DFT results

According to PBEsol+DMFT, As1 Fe1 Ni1 [#189] has a maximum long-time d-shell magnetic moment in the paramagnetic phase of 1.353 μ_B, a max. instantaneous d moment of 2.114 μ_B and a mass enhancement m*/m of 3.104.